compound & system & method & remark & result \\
\hline
gaseous SbH2Cl & name: chlorodihydridoantimony & PBE0-D3(BJ)//ωB97X-D3(BJ) & not checked against measurements & VIE 9.85 eV; AIE (cation rearranges) 9.14 eV; electron affinity at the fixed neutral geometry 0.16 eV; electron affinity (adiabatic) 0.97 eV; VDE (anion) 1.96 eV \\
gaseous MgCpBr & name: bromo(cyclopentadienyl)magnesium & B2GP-PLYP-D3(BJ)//ωB97X-D3(BJ) & not checked against measurements & VIE 9.22 eV; adiabatic ionisation energy 8.82 eV; electron affinity (adiabatic) 0.35 eV; VDE (anion) 1.21 eV \\
gaseous SiH2FCl & name: chlorofluorosilane & ωB97M-V//ωB97X-D3(BJ) & - & VIE 11.92 eV; adiabatic ionisation energy 11.54 eV \\
gaseous SiMe2(SiMe3) & name: dimethyl(trimethylsilyl)silicon & PBE0-D3(BJ)//ωB97X-D3(BJ) & not checked against measurements & VIE 6.91 eV; adiabatic ionisation energy 6.10 eV; electron affinity at the fixed neutral geometry 0.39 eV; electron affinity (adiabatic) 0.98 eV; VDE (anion) 1.54 eV \\
gaseous SeMe(vinyl) & name: methyl(vinyl)selenium & PBE0-D3(BJ)//ωB97X-D3(BJ) & not checked against measurements & VIE 8.07 eV; adiabatic ionisation energy 7.93 eV \\
gaseous Ru(allyl)I & name: (allyl)iodoruthenium & B2GP-PLYP-D3(BJ)//ωB97X-D3(BJ) & not checked against measurements & VIE 8.07 eV; electron affinity (adiabatic) 2.00 eV \\
gaseous [AlF3]2 & name: aluminium trifluoride dimer & CCSD(T)//ωB97X-D3(BJ) & - & VIE 15.68 eV; adiabatic ionisation energy 14.07 eV \\
gaseous Nb(NH2)3 & name: triamidoniobium & CCSD(T)//ωB97X-D3(BJ) & not checked against measurements & VIE 6.48 eV; adiabatic ionisation energy 5.75 eV \\
gaseous GeFI2 & name: fluorodiiodogermyl radical & CCSD(T)//ωB97X-D3(BJ) & not checked against measurements & VIE 8.74 eV; adiabatic ionisation energy 8.00 eV; electron affinity (adiabatic) 3.78 eV \\
gaseous AlH2(NHMe) & name: dihydrido(methylamido)aluminium & B2GP-PLYP-D3(BJ)//ωB97X-D3(BJ) & - & VIE 9.14 eV \\
gaseous SiH2(NCO) & name: dihydrido(isocyanato)silicon & B2GP-PLYP-D3(BJ)//ωB97X-D3(BJ) & not checked against measurements & VIE 8.54 eV; adiabatic ionisation energy 7.52 eV; electron affinity at the fixed neutral geometry 1.13 eV; electron affinity (adiabatic) 1.78 eV; VDE (anion) 2.45 eV \\
gaseous Zn(NHtBu)2 & name: bis(tert-butylamido)zinc & B2GP-PLYP-D3(BJ)//ωB97X-D3(BJ) & not checked against measurements & VIE 7.90 eV; adiabatic ionisation energy 7.59 eV \\
gaseous RhCl(CO)3 & name: tricarbonylchlororhodium & ωB97M-V//ωB97X-D3(BJ) & not checked against measurements & VIE 9.21 eV; adiabatic ionisation energy 8.93 eV; electron affinity at the fixed neutral geometry 1.01 eV; electron affinity (adiabatic) 1.45 eV; VDE (anion) 2.42 eV \\
gaseous ClO3 & name: chlorine trioxide & B2GP-PLYP-D3(BJ)//ωB97X-D3(BJ) & not checked against measurements & VIE 11.92 eV; adiabatic ionisation energy 10.94 eV; electron affinity at the fixed neutral geometry 3.33 eV; VDE (anion) 4.48 eV \\
gaseous Te(SiH3) & name: (silyl)tellurium & B2GP-PLYP-D3(BJ)//ωB97X-D3(BJ) & not checked against measurements & VIE 8.65 eV; adiabatic ionisation energy 8.46 eV; electron affinity at the fixed neutral geometry 2.19 eV; electron affinity (adiabatic) 2.30 eV; VDE (anion) 2.45 eV \\
gaseous Ge(vinyl)3 & name: trivinylgermanium & B2GP-PLYP-D3(BJ)//ωB97X-D3(BJ) & not checked against measurements & VIE 6.77 eV; adiabatic ionisation energy 6.02 eV; electron affinity at the fixed neutral geometry 0.97 eV; electron affinity (adiabatic) 1.62 eV; VDE (anion) 2.18 eV \\